Computed values

low-density a-InGaZnO₄ (ρ = 4.75 g/cm³), O vacancy (charge +1) / HSE06 on r2SCAN geometries (remark: not checked against measurements; a learned potential made the glass; such forms are almost never the stable ones; some sites may ionize in a larger cell) / second-moment width √M2 of the whole EPR spectrum from In, Ga and H hyperfine couplings (mean value for 31 sites) 284.9 mT / rms width of the whole ESR spectrum from In, Ga and H hyperfine splittings (smallest of 31 sites) 53.1 mT / σ of the entire EPR pattern (In, Ga and H hfs), max of 31 sites 718.2 mT / 1σ scatter over 31 sites in the square root of the second central moment of the full ESR spectrum from In, Ga and H hyperfine splittings 170.3 mT